aqueous Al-N bond-breaking reaction between HF and the [Al(OH)₃-NH₂]⁻ cluster model of AlN in caustic solution, 3 additional explicit waters, etchant concentration 1 mol/L, via initial coordination of the entering group to the metal; ωB97M-V/SMD//B3LYP-D4 (remark: this method missed its lab check; the metal has fewer neighbors than in many solids, so may react far more easily than its film; the metal may hold too few waters; ωB97M-V's barriers on metals are below measured ones); Δ‡G at 25 °C (greatest increase from the reactants or any preceding local minimum): 11.5 kJ/mol; log10 of the per-bond transition state theory rate in s⁻¹ at 25 °C in 1 M etchant: 10.8
aqueous reaction in which H₂O₂ oxidizes the germanium cluster model Ge(GeH₃)₂F-H at its Ge–H bond, multistep oxidation in 1 M etchant with 3 extra explicit solvent waters; ωB97M-V/C-PCM//B3LYP-D4 (remark: this method missed its lab check; probably too high, as this functional overestimates saddles with a long O-O bond; ωB97M-V's barriers for Ge and SiGe are far above those from measured etch rates); Δ‡G at 25 °C (greatest increase from the reactants or any preceding local minimum): 153.2 kJ/mol; log10 of the per-bond transition state theory rate in s⁻¹ at 25 °C in 1 M etchant: -14.1
hydrolytic Si–N scission by the acid H₃O⁺(aq) in a Si(NH₂)₂(OH)-NH₂ cluster representing silicon nitride, with 3 extra explicit water molecules and 1 M etchant, via an associative route; r²SCAN-D4/SMD//B3LYP-D4 (remark: this method missed its lab check; ωB97M-V's Si-N barriers are far below those from measured etch rates); Δ‡G at 25 °C (greatest increase from the reactants or any preceding local minimum): 34.2 kJ/mol; log10 of the per-bond transition state theory rate in s⁻¹ at 25 °C in 1 M etchant: 6.8
Si–Si bond cleavage by aqueous OH⁻ at the (111)-like SiF-Si corner site of the H-terminated Si10 cage cluster, with 3 extra explicit water molecules and 1 M etchant, via an associative route; r²SCAN-D4/SMD//B3LYP-D4 (remark: this method missed its lab check); Δ‡G at 25 °C (greatest increase from the reactants or any preceding local minimum): 45.8 kJ/mol; log10 of the per-bond transition state theory rate in s⁻¹ at 25 °C in 1 M etchant: 4.8
Si(GeH₃)(SiH₃)₂-H + H₂O₂ reaction (aqueous Si-H oxidation, cluster model of SiGe), one-step oxidation, [etchant] = 1 M, 3 extra explicit H2O; LC-ωPBE-D3(BJ)/SMD//B3LYP-D4 (remark: this method missed its lab check; B3LYP-D4 and ωB97M-V disagree, so the saddle may be misplaced); Δ‡G at 25 °C (greatest increase from the reactants or any preceding local minimum): 204.3 kJ/mol; log10 of the per-bond transition state theory rate in s⁻¹ at 25 °C in 1 M etchant: -23.0
HF₂⁻ attack on the germanium model cluster Ge(GeH₃)₂(OH)-H in water with cleavage of the Ge–H bond, microsolvated by 3 extra waters, 1 mol/L etchant, direct reaction without forming an adduct, not the most favorable path found; r²SCAN-D4/SMD//B3LYP-D4 (remark: this method missed its lab check; ωB97M-V's barriers for Ge and SiGe are far above those from measured etch rates); Δ‡G at 25 °C (greatest increase from the reactants or any preceding local minimum): 102.7 kJ/mol
In–O bond cleavage in In(OH)F(H₂O)-OIn(OH)₂(H₂O) (a cluster model of In₂O₃) by F⁻ in aqueous solution, 3 additional explicit waters, etchant concentration 1 mol/L, via initial coordination of the entering group to the metal; LC-ωPBE-D3(BJ)/SMD//B3LYP-D4 (remark: this method missed its lab check; rough, as its top isn't a saddle; the metal has fewer neighbors than in many solids, so may react far more easily than its film; the metal may hold too few waters; ωB97M-V's barriers on metals are below measured ones; forms with a further bridge, which can be much lower, were left out); Δ‡G at 25 °C (greatest increase from the reactants or any preceding local minimum): 32.6 kJ/mol; log10 of the per-bond transition state theory rate in s⁻¹ at 25 °C in 1 M etchant: 7.1
OH⁻-mediated Si–N bond scission in the SiCN model cluster Si(OH)₃-N(CH₃)₂ in water, microsolvated by 3 extra waters, 1 mol/L etchant, direct reaction without forming an adduct, not the most favorable path found; ωB97M-V/SMD//B3LYP-D4 (remark: this method missed its lab check; ωB97M-V's Si-N barriers are far below those from measured etch rates); Δ‡G at 25 °C (greatest increase from the reactants or any preceding local minimum): 59.8 kJ/mol